Calculated properties

According to LDA, CdPbF$_{6}$ (space group R$\bar{3}$) has a calculated E$_{g}$^dir of 1.905 eV. According to PBEsol, MgCu2Sn (space group P4/mmm) has a stiffness matrix element C33 of 118.5 GPa, a stiffness matrix element C44 of 34.63 GPa, a polycrystalline Poisson's ratio ν (Hill average) of 0.352, a longitudinal sound speed in the polycrystalline material of 4.300 km s⁻¹, a transverse sound velocity v$_{t}$ of the polycrystalline aggregate of 2.055 km s⁻¹ and an elastic Debye temperature θ$_{D}$ of 273.4 K. At the PBEsol level, NaCN (space group Pnma) shows a frequency of the highest optical mode at Γ in the computed cell of 2112 cm⁻¹. At the HSE06+D3(BJ) level, Ti$_{2}$SnPtSe$_{8}$ (space group P2/m) shows a density of states within about 0.4 eV of the Fermi energy of 0.132 states/eV per atom.